Simulation summary

Compound; Case; Method; Remark; Result
hydroxylated (001) surface of monoclinic HfO₂, bearing 7.6 bridging OH groups per square nanometre; "reaction O-Hf(NMe2)3* + H2O → O-Hf(NMe2)2(OH)* + HNMe2 (co-reactant's ligand exchange; following O-H* + Hf(NMe2)4 → O-Hf(NMe2)3* + HNMe2; the grafted Hf is bonded to two O and one OH of the surface), surface supercell of 1.06 nm²"; ωB97M-V//r2SCAN+rVV10; not checked against measurements; "adsorption energy prior to reaction, negative for binding -1.03 eV; ΔE_rxn from the separated reactants to the separated products -0.31 eV; E(separated products, best site found) − E(separated reactants) -0.93 eV; E(adsorbed products) − E(separated reactants), before desorption -1.20 eV; energy required to desorb the gaseous product 0.90 eV"
an isolated pair of neutral Mn and Zn atoms; lowest electronic state found, spin-unrestricted; scalar-relativistic LDA; unlike r2SCAN's; "net number of unpaired electrons at 0.6 Å 1; net number of unpaired electrons at 0.9 Å 1; net number of unpaired electrons at 1.6 Å 3"
the reaction Ti(CH3NCH2)(N(CH3)2)* → Ti(N(CH3)2)* + CH3NCH2* on Al-terminated Al3Ti(110); -; harmonic transition-state theory on rev-vdW-DF2; "this method missed its lab check on barriers; the program warned about an electronic state"; "log10 of the forward rate coefficient in s⁻¹ at 200 °C -4.6; log10 of the forward rate coefficient in s⁻¹ at 300 °C -1.5; log10 of the forward rate coefficient in s⁻¹ at 400 °C 0.6; lg(k_rev/s⁻¹) at 300 °C, site-normalised, unit coverages 9.9"
water-induced Si–O bond rupture in a low-κ organosilicate modeled as a Si(CH₃)₂F-OSiH₃ cluster in aqueous solution; extra explicit H2O: 3, medium: pure water, mechanism: associative; ωB97M-V/C-PCM//B3LYP-D4; "this method missed its lab check; in ωB97M-V/SMD it lies below a neighboring minimum, so is no barrier from that side"; ΔG(TS2, Si–O cleavage + H transfer) vs. separated reactants at 25 °C 97.2 kJ/mol
amorphous Si₃₆N₂₂C₂₈H₅₄ (SiCN:H, [H] = 39 at.%); reaction Si-CH3 + H2 → Si-H + CH4 of one molecule with one Si-CH3 bond, at one 1.87 Å bond picked as typical, with the attacked Si bonded to 1 H and 3 C, and the leaving C to 3 H and 1 Si at angles of 105°, 113° and 114° to the bond, with the molecule beside it, before it reacts; r2SCAN+rVV10; the glass is a bond-switching model; "net Bader charge of the silicon atom under attack 2.74 e; atoms-in-molecules (AIM) net charge of the leaving carbon -0.74 e; net Bader charge on the reacting molecule's attacking H -0.02 e; net Bader charge on the transferring H 0.01 e"
O interstitial in amorphous In-Ga-Zn-O (In:Ga:Zn = 2:3:1); site whose q = 0 relaxed structure is a peroxide, In–O distances 2.16 and 2.26 Å to one O and 2.16 and 2.24 Å to its partner, n-type limit with E_F at the CBM, ½O₂ reservoir; DD-PBE0; "a learned potential made the glass; not checked against measurements, and a related check on crystals missed; a single hole may be bound too weakly; one site in one model"; defect formation energy E^f[X^q] for q = -1 -0.61 eV
single gas-phase pair of neutral Mg and Rh atoms; lowest state found, E(AB) − E(A) − E(B); scalar-relativistic r2SCAN; not checked against measurements; "interaction potential at an internuclear distance of 0.5 Å 1041.8 eV; interaction potential at an internuclear distance of 0.6 Å 587.8 eV; interaction potential at an internuclear distance of 0.7 Å 354.8 eV; interaction potential at an internuclear distance of 0.8 Å 222.4 eV; interaction potential at an internuclear distance of 0.9 Å 141.6 eV; interaction potential at an internuclear distance of 1 Å 89.72 eV"
H/Ge(001)-(2×1), H-covered everywhere but the reaction site; "reaction SiH2Cl2(g) → SiH2Cl* + Cl* (dissociative adsorption; SiH2Cl goes to the Ge atom and Cl to the Si atom) at the two atoms of one dimer (bare Ge and bare Si), surface supercell of 2.56 nm²"; r2SCAN+rVV10; not checked against measurements; "adsorption energy prior to reaction, negative for binding -0.38 eV; E_rxn (product vs. separated reactants) -2.02 eV"